With GGA-PBE, we obtain for orthorhombic PtGe2 (platinum digermanide) (#58) a mean density of states in a window of roughly ±0.4 eV centred on EF of 0.355 states/eV per atom. Calculations on a neutral V_Zr center (site 3 of 3) in tetragonal Zr4CN3 (#123) (under +2.4% of biaxial strain in the (001) plane, 32-atom cell) with LDA yield a mean density of states in a window of roughly ±0.4 eV centred on EF of 0.263 states/eV per atom. Calculations on a neutral V_Ga center (site 2 of 2) in monoclinic LiCdGa2 (#10) (24-atom cell) with GGA-PBE (remark: doubtful: the k-mesh, or the interpolation on it, may be too coarse) yield a mean density of states in a window of roughly ±0.4 eV centred on EF of 0.322 states/eV per atom. Calculations on Hf3Ru2 (P-3) with GGA-PBE yield a mean density of states in a window of roughly ±0.4 eV centred on EF of 0.835 states/eV per atom. Calculations on FeB-type TiSi (Pnma) with PBE+SOC yield a mean density of states in a window of roughly ±0.4 eV centred on EF of 0.422 states/eV per atom. With r²SCAN, we obtain for a neutral C vacancy in TaMoCN (P-6m2) (32-atom cell) a mean density of states in a window of roughly ±0.4 eV centred on EF of 0.396 states/eV per atom. With GGA-PBE, we obtain for monoclinic Mg5Cd (#12) (remark: doubtful) a mean density of states in a window of roughly ±0.4 eV centred on EF of 0.350 states/eV per atom. With GGA-PBEsol, we obtain for a Sb_Sn center in trigonal SnGe6Si (#156) (1 in 4) (remark: doubtful) a mean density of states in a window of roughly ±0.4 eV centred on EF of 0.140 states/eV per atom. Calculations on zinc-blende tungsten carbide with revPBE yield a mean density of states in a window of roughly ±0.4 eV centred on EF of 0.557 states/eV per atom. Calculations on a neutral Zr_Hf center in cubic HfZr3C4 (#221) (32-atom cell) with rSCAN yield a mean density of states in a window of roughly ±0.4 eV centred on EF of 0.134 states/eV per atom. With GGA-PBE, we obtain for a Ta_Ti center in tetragonal MgTiCu2 (#123) (25% Ta) a mean density of states in a window of roughly ±0.4 eV centred on EF of 0.706 states/eV per atom, a DOS spin polarization near EF of 3.95 %, a total spin moment per cell of 1.517 Bohr magnetons and a largest local magnetic moment (spin contribution) of 0.370 Bohr magnetons. With GGA-PBEsol, we obtain for a Mo_Ti center in tetragonal Ti4NbRu5 (#83) (1 in 12) a mean density of states in a window of roughly ±0.4 eV centred on EF of 0.571 states/eV per atom.